{"compound": "rutile-type TiO2 with 2 substitutional La on the Ti sublattice and 2 interstitial Li per 8-formula-unit cell", "system": "lowest arrangement found, stress-free, space group Ima2, the ideal rutile cell's axes a ≤ b, single domain at 0 K and fixed strain", "method": "PBEsol", "remark": "the same calculation in r2SCAN+rVV10 missed its lab check; undoped rutile TiO2 comes out much too soft", "smallest principal value of the zero-frequency dielectric tensor": 21.6, "intermediate principal static relative permittivity": 27.0, "largest principal component of the total (electronic + ionic) static dielectric tensor": 40.9}
{"compound": "rutile TiO2 with 1 La for Ti and 1 F for O in 8 formula units", "system": "lowest arrangement found, stress-free, space group P1, the ideal rutile cell's axes a ≤ b, single domain at 0 K and fixed strain", "method": "PBEsol", "remark": "the same calculation in r2SCAN+rVV10 missed its lab check; the rutile cell is partly reconstructed; the cell is polar, so this may be a frozen ferroelectric's response; undoped rutile TiO2 comes out much too soft", "smallest principal value of the zero-frequency dielectric tensor": 14.4, "intermediate principal static relative permittivity": 48.2, "largest principal component of the total (electronic + ionic) static dielectric tensor": 52.9}
{"compound": "perovskite-type SrTiO3/CaTiO3 superlattice with (111) interfaces", "system": "1 and 1 cation planes in turn, stress-free, space group Pmn21, pseudocubic axes a ≤ b ≤ c, single domain at 0 K and fixed strain", "method": "r2SCAN+rVV10 with PBEsol's Born charges and ε∞", "remark": "this method missed its lab check; functionals disagree over twofold along one direction; the cell is polar, so this may be a frozen ferroelectric's response; omits the quantum motion that keeps real SrTiO3 non-polar", "smallest principal value of the zero-frequency dielectric tensor": 132, "intermediate principal static relative permittivity": 327, "largest principal component of the total (electronic + ionic) static dielectric tensor": 670}
{"compound": "CaTiO3 (perovskite, 8 f.u.) with Mg-for-Ti substitution (×1) and O vacancy (×1)", "system": "most stable configuration found, fully relaxed, P1 symmetry, pseudocubic a ≤ b ≤ c, clamped single-domain values at 0 K", "method": "LDA", "remark": "the same calculation in r2SCAN+rVV10 missed its lab check; the cell is polar, so this may be a frozen ferroelectric's response; r2SCAN+rVV10 overestimates undoped CaTiO3's permittivity", "smallest principal value of the zero-frequency dielectric tensor": 76.8, "intermediate principal static relative permittivity": 109, "largest principal component of the total (electronic + ionic) static dielectric tensor": 121}
{"compound": "periodic stack of TiO2 and HfO2 (110) layers sharing one rutile lattice", "system": "3 and 1 cation planes in turn, stress-free, space group Pm, the ideal rutile cell's axes a ≤ b, single domain at 0 K and fixed strain", "method": "PBEsol", "remark": "the same calculation in r2SCAN+rVV10 missed its lab check; the rutile cell can't hold a distortion that may lower it; the cell is polar, so this may be a frozen ferroelectric's response; undoped rutile TiO2 comes out much too soft", "smallest principal value of the zero-frequency dielectric tensor": 25.9, "intermediate principal static relative permittivity": 91.5, "largest principal component of the total (electronic + ionic) static dielectric tensor": 198}
{"compound": "rutile-type TiO2 with 1 substitutional Al on the Ti sublattice and 1 interstitial H per 8-formula-unit cell", "system": "most stable ordering in the search, (001) layer under 0% equibiaxial strain, P1 phase, a ≤ b along the ideal rutile axes, evaluated for one domain at constant strain and 0 K", "method": "r2SCAN+rVV10 with PBEsol's Born charges and ε∞", "remark": "this method missed its lab check; undoped rutile TiO2 comes out much too soft", "smallest principal value of the zero-frequency dielectric tensor": 71.2, "intermediate principal static relative permittivity": 88.7, "largest principal component of the total (electronic + ionic) static dielectric tensor": 131}
{"compound": "BaTiO3 perovskite containing 1 barium vacancy and 1 oxygen vacancy per 8 formula units", "system": "lowest-energy ordering found, stress-free Cm structure, pseudocubic setting with a ≤ b ≤ c, clamped single-domain response at 0 K", "method": "LDA", "remark": "the same calculation in r2SCAN+rVV10 missed its lab check; the cell is polar, so this may be a frozen ferroelectric's response", "smallest principal value of the zero-frequency dielectric tensor": 29.4, "intermediate principal static relative permittivity": 142, "largest principal component of the total (electronic + ionic) static dielectric tensor": 153}
{"compound": "Ruddlesden-Popper-type Ca2HfO4", "system": "stress-free, space group Pbca, the ideal Ruddlesden-Popper cell's axes a ≤ b, single domain at 0 K and fixed strain", "method": "r2SCAN+rVV10 with PBEsol's Born charges and ε∞", "smallest principal value of the zero-frequency dielectric tensor": 13.6, "intermediate principal static relative permittivity": 18.6, "largest principal component of the total (electronic + ionic) static dielectric tensor": 19.9}
{"compound": "anatase TiO2:Er (2 Er replacing Ti, 1 O vacancy, 12-formula-unit cell)", "system": "most stable of the configurations tested, unstressed P1 structure, axes as in ideal anatase with a ≤ b, single-domain constant-strain values at 0 K", "method": "LDA", "remark": "the same calculation in r2SCAN+rVV10 missed its lab check", "smallest principal value of the zero-frequency dielectric tensor": 20.8, "intermediate principal static relative permittivity": 36.2, "largest principal component of the total (electronic + ionic) static dielectric tensor": 45.8}
{"compound": "Al/Nb-substituted CaTiO3 in the perovskite structure (1 Ti-site Al and 1 Ti-site Nb per 8 f.u.)", "system": "lowest arrangement found, stress-free, space group P-1, pseudocubic axes a ≤ b ≤ c, single domain at 0 K and fixed strain", "method": "PBEsol", "remark": "the same calculation in r2SCAN+rVV10 missed its lab check; a very soft mode makes the permittivity uncertain along one axis; functionals disagree over twofold along one direction; r2SCAN+rVV10 overestimates undoped CaTiO3's permittivity", "smallest principal value of the zero-frequency dielectric tensor": 176, "intermediate principal static relative permittivity": 324, "largest principal component of the total (electronic + ionic) static dielectric tensor": 480}
{"compound": "anatase TiO2:Hf (1 Hf_Ti per 8 f.u.)", "system": "(101) film at -2% biaxial strain, space group Cm, the ideal anatase cell's axes, single domain at 0 K and fixed strain", "method": "r2SCAN+rVV10 with PBEsol's Born charges and ε∞", "remark": "this method missed its lab check", "smallest principal value of the zero-frequency dielectric tensor": 22.0, "intermediate principal static relative permittivity": 42.4, "largest principal component of the total (electronic + ionic) static dielectric tensor": 65.0}
{"compound": "Ruddlesden-Popper-type Sr5Ti4O13", "system": "stress-free, space group Ccc2, the ideal Ruddlesden-Popper cell's axes a ≤ b, single domain at 0 K and fixed strain", "method": "PBEsol", "remark": "the same calculation in r2SCAN+rVV10 missed its lab check; a very soft mode makes the permittivity uncertain along one axis; functionals disagree over twofold along one direction; functionals disagree on whether it's polar; the soft mode is very sensitive to the pseudopotentials; the cell is polar, so this may be a frozen ferroelectric's response", "smallest principal value of the zero-frequency dielectric tensor": 51.2, "intermediate principal static relative permittivity": 780, "largest principal component of the total (electronic + ionic) static dielectric tensor": 1990}
{"compound": "rutile TiO2 with 1 Mg for Ti and 2 interstitial H in 8 formula units", "system": "lowest arrangement found, stress-free, space group Cm, the ideal rutile cell's axes a ≤ b, single domain at 0 K and fixed strain", "method": "LDA", "remark": "the same calculation in r2SCAN+rVV10 missed its lab check; undoped rutile TiO2 comes out much too soft", "smallest principal value of the zero-frequency dielectric tensor": 44.6, "intermediate principal static relative permittivity": 46.9, "largest principal component of the total (electronic + ionic) static dielectric tensor": 84.6}
{"compound": "perovskite SrTiO3 supercell of 4 formula units with 2 Sr replaced by Nd and another 1 Sr removed", "system": "lowest-energy ordering found, stress-free Cm structure, pseudocubic setting with a ≤ b ≤ c, clamped single-domain response at 0 K", "method": "r2SCAN+rVV10 with PBEsol's Born charges and ε∞", "remark": "this method missed its lab check; a very soft mode makes the permittivity uncertain along one axis; functionals disagree over twofold along one direction; the cell is polar, so this may be a frozen ferroelectric's response; omits the quantum motion that keeps real SrTiO3 non-polar", "smallest principal value of the zero-frequency dielectric tensor": 95.6, "intermediate principal static relative permittivity": 132, "largest principal component of the total (electronic + ionic) static dielectric tensor": 328}
{"compound": "Y-substituted rutile TiO2 (8-f.u. supercell, 2 Y_Ti, 1 oxygen vacancy)", "system": "most stable structure found, P1 symmetry, monodomain (101) film epitaxially constrained to IrO2, axes referred to ideal rutile, evaluated at fixed strain and 0 K", "method": "PBEsol", "remark": "the same calculation in r2SCAN+rVV10 missed its lab check; the rutile cell is partly reconstructed; the cell is polar, so this may be a frozen ferroelectric's response; undoped rutile TiO2 comes out much too soft", "smallest principal value of the zero-frequency dielectric tensor": 20.5, "intermediate principal static relative permittivity": 35.4, "largest principal component of the total (electronic + ionic) static dielectric tensor": 72.9}
{"compound": "perovskite SrTiO3 with 4 Ba for Sr in 8 formula units", "system": "one quasi-random cell, (110) film at +2% biaxial strain, space group Cc, pseudocubic axes a ≤ b, single domain at 0 K and fixed strain", "method": "PBEsol", "remark": "the same calculation in r2SCAN+rVV10 missed its lab check; for one orientation of the dopants; the cell is polar, so this may be a frozen ferroelectric's response; omits the quantum motion that keeps real SrTiO3 non-polar", "smallest principal value of the zero-frequency dielectric tensor": 34.1, "intermediate principal static relative permittivity": 76.2, "largest principal component of the total (electronic + ionic) static dielectric tensor": 90.1}